We ran r2SCAN+rVV10 on the reaction Ge-O + HBr → Ge-Br + H-O of one molecule with one Ge-O bond in glassy GeO2 (one bond selected for low E_TS, r = 1.75 Å, CN(attacked Ge) = 4 O, CN(leaving O) = 2 Ge, θ(Ge–O–Ge) = 127°) (remark: a learned potential made the glass) and found that its ZPE correction to the energy of the unreacted molecule next to the bond (relative to the free gas and bare glass) is 0.04 eV and its ZPE correction to the reaction energy (from the gas-phase molecule and pristine glass) is 0.15 eV.